DFT results

[r2SCANh] LaKGeSe₄ (#4): computed largest gap near EF = 2.725 eV, computed E_LUMO − E_HOMO = 2.725 eV
[r2SCAN meta-GGA] betaII-lithium manganese silicate, substitutional iron on the manganese site (FeMn), 1 in 4: computed largest gap near EF = 1.244 eV, computed E_LUMO − E_HOMO = 1.237 eV
[r2SCAN meta-GGA] AlGa₂B₂As₅ (#8), substitutional carbon on the boron site (CB) (site 1 of 2), 1 in 12: computed largest gap near EF = 0.312 eV, computed E_LUMO − E_HOMO = 0.000 eV
[PBE0] delafossite CuInO2 (R-3m): computed largest gap near EF = 2.544 eV, computed E_LUMO − E_HOMO = 2.544 eV
[mBEEF] Zn₂SrF₆ (#162), neutral missing zinc atom (VZn), 27-atom cell: computed largest gap near EF = 5.970 eV, computed E_LUMO − E_HOMO = 0.000 eV
[HSE06 hybrid DFT] CdSr₂As₂ (#36): computed largest gap near EF = 1.211 eV, computed E_LUMO − E_HOMO = 1.211 eV
[HISS] Ti₂LaKO₆ (#44), neutral antisite potassium on the lanthanum sublattice (KLa), 40-atom cell: computed largest gap near EF = 3.459 eV, computed E_LUMO − E_HOMO = 0.000 eV, net spin magnetic moment per cell = 2 Bohr magnetons, maximum local spin moment = 0.188 Bohr magnetons
[r2SCAN meta-GGA] BeCd3S4 (I-42m): computed largest gap near EF = 2.147 eV, computed E_LUMO − E_HOMO = 2.147 eV
[HSE06 hybrid DFT] SrHOBr (#12), substitutional fluorine on the oxygen site (FO), 1 in 8: computed largest gap near EF = 5.248 eV, computed E_LUMO − E_HOMO = 0.000 eV
[HSE06 hybrid DFT] Rb2Ti6O13 (C2/m), neutral Ti vacancy (site 1 of 3), 42-atom cell: computed largest gap near EF = 2.967 eV, computed E_LUMO − E_HOMO = 2.967 eV, net spin magnetic moment per cell = 2 Bohr magnetons, maximum local spin moment = 0.673 Bohr magnetons
[HSE06 hybrid DFT] cubic spinel zinc gallate, substitutional germanium on the zinc site (GeZn), 1 in 4: computed largest gap near EF = 1.874 eV, computed E_LUMO − E_HOMO = 1.698 eV
[r2SCAN+D3(BJ)-ATM] wolframite indium niobate, substitutional lanthanum on the niobium site (LaNb), 1 in 4: computed largest gap near EF = 3.228 eV, computed E_LUMO − E_HOMO = 0.000 eV
[DFT (PBEsol)] Mo₂WTa₂S₁₀, free-standing 2D crystal: computed largest gap near EF = 1.335 eV, computed E_LUMO − E_HOMO = 0.000 eV
[HSE06 hybrid DFT] β-magnesium orthosilicate, substitutional tin on the magnesium site (SnMg) (site 2 of 3), 1 in 16: computed largest gap near EF = 3.793 eV, computed E_LUMO − E_HOMO = 3.793 eV; vs measured: undoped Mg2SiO4 (forsterite, Pnma): band gap = 8.7 eV (300 K, normal-incidence specular reflectance)
[HSEsol] HfInAgS₄ (#74): computed largest gap near EF = 1.500 eV, computed E_LUMO − E_HOMO = 1.500 eV
[r2SCAN meta-GGA] bismuth selenoiodide (BiSeI) (#62): computed largest gap near EF = 1.874 eV, computed E_LUMO − E_HOMO = 1.874 eV; vs measured: optical gap = 1.3 eV (light polarised E parallel to c)
[DFT (PBEsol)] trirutile zinc tantalate, substitutional niobium on the zinc site (NbZn), 1 in 4 (remark: doubtful: the moment doesn't fit the electron count, so bands are partly filled on this k-mesh): computed largest gap near EF = 2.220 eV, computed E_LUMO − E_HOMO = 0.000 eV; vs measured: undoped ZnTa2O6 (Pbcn): band gap = 4.36 eV
[DFT (PBEsol)] Cu₂BaRb₉Sb₄ (#1), middle pair (remark: doubtful: the moment doesn't fit the electron count, so bands are partly filled on this k-mesh): computed largest gap near EF = 0.460 eV, computed E_LUMO − E_HOMO = 0.000 eV
[r2SCAN meta-GGA] LuHCl, substitutional carbon on the hydrogen site (CH) in a sheet, 1 in 8: computed largest gap near EF = 0.953 eV, computed E_LUMO − E_HOMO = 0.000 eV
[TASK] SrB2S4 (R-3): computed largest gap near EF = 3.900 eV, computed E_LUMO − E_HOMO = 3.900 eV
[HSE06 hybrid DFT] dicesium hexachloroplutonate (Cs₂PuCl₆) (#164): computed largest gap near EF = 2.952 eV, computed E_LUMO − E_HOMO = 2.952 eV, maximum local spin moment = 3.982 Bohr magnetons
[DFT (PBEsol)] ZrSiC₂ (#156), substitutional niobium on the zirconium site (NbZr), 1 in 9: computed largest gap near EF = 0.708 eV, computed E_LUMO − E_HOMO = 0.000 eV
[HSE06 hybrid DFT] LaCaNaF₆ (#143): computed largest gap near EF = 9.554 eV, computed E_LUMO − E_HOMO = 9.554 eV
[r2SCAN+D3(BJ)-ATM] orthorhombic perovskite yttrium scandate: computed largest gap near EF = 5.061 eV, computed E_LUMO − E_HOMO = 5.061 eV; vs measured: YScO3 (phase not stated): band gap = 5.8 eV (film, co-sputtered on Ge)
[HSE06 hybrid DFT] ordered WSe₀.₅Te₁.₅ (#187), neutral missing selenium atom (VSe), 48-atom cell: computed largest gap near EF = 0.270 eV, computed E_LUMO − E_HOMO = 0.270 eV
[evGW0@r2SCAN] Ga2SSe2 (Cc): computed largest gap near EF = 2.942 eV, computed E_LUMO − E_HOMO = 2.942 eV
[r2SCAN meta-GGA] ordered In₀.₂₅Al₀.₇₅N (#65): computed largest gap near EF = 3.821 eV, computed E_LUMO − E_HOMO = 3.821 eV
[r2SCAN meta-GGA] kotoite-type Co₃B₂O₆, substitutional gallium on the cobalt site (GaCo) (site 2 of 2), 1 in 12 (remark: not the ground state): computed largest gap near EF = 0.962 eV, computed E_LUMO − E_HOMO = 0.000 eV
[HSE06 hybrid DFT] KHO (P21/c), Rb substituting for K, 1 in 24 (remark: doubtful: the cells may differ in a second way, such as a distortion that only some of them made, so their differences needn't come from the stated change): computed largest gap near EF = 5.412 eV, computed E_LUMO − E_HOMO = 5.412 eV
[HSE06 hybrid DFT] quicklime (CaO), substitutional arsenic on the oxygen site (AsO), 1 in 16: computed largest gap near EF = 3.252 eV, computed E_LUMO − E_HOMO = 0.000 eV, net spin magnetic moment per cell = 1 Bohr magnetons, maximum local spin moment = 0.370 Bohr magnetons; vs measured: undoped CaO (Fm-3m): band gap = 7.03 eV
[WC] TaInMn₂O₆ (#146), substitutional lead on the indium site (PbIn), 1 in 4: computed largest gap near EF = 0.592 eV, computed E_LUMO − E_HOMO = 0.000 eV
[MS-B86bl] Al₇P₄Sb₃ (#146), neutral missing antimony atom (VSb), 42-atom cell: computed largest gap near EF = 0.556 eV, computed E_LUMO − E_HOMO = 0.392 eV